First-principles data

Within r2SCAN, a freestanding nanowire (growth direction [111], diameter 0.43 nm) of Rh (Fm-3m, cubic) (7 atoms in one repeat length) (remark: this method missed its lab check on elements' work functions; magnetic here, unlike the bulk, perhaps spuriously) is found to have a work function of 4.21 eV.